Calculated properties

| crystal | symmetry | method | remark | formation enthalpy [eV/atom] |
|---|---|---|---|---|
| InAg2Bi | Pmmn | r2SCAN | - | 0.1 |
| Y4CuZn2Al | R-3m | HSE06 | doubtful: it includes the strain energy of another functional's geometry | -0.4 |
| BaPO3 | Fm-3m | r2SCAN | - | -2.1 |
| In3TiAl2Sb6 | Pmm2 | PBEsol | - | 0.0 |